DFT results

With rVV10, we obtain for a sheet of Ag2RhBr6 (space group P-31m) (1 layer) a formation energy from the elements of -0.52 eV atom⁻¹.
With LDA (VWN), we obtain for HoNi4Au (space group F-43m) a N(E) within ~0.4 eV of E_F of 2.383 states/eV per atom, a spin polarisation near the Fermi level of -71.50 % and a max. atomic spin moment m_s of 3.741 μ_B.
With DFT (r2SCAN), we obtain for substitutional Na on the Ca site in CaAgCu4 (space group F-43m) (1 in 4) a lattice parameter a of 7.076 Å, a doped-site bond distance d_avg, averaged over the 16 nearest neighbours of 2.940 Å and a volumetric strain based on volume per atom of -1.407 %.
With TPSS, we obtain for GeS2(010) surface (space group Fdd2) (15.0 Å film) (remark: doubtful: it includes the strain energy of another functional's geometry) a surface energy σ of 0.21 J m⁻².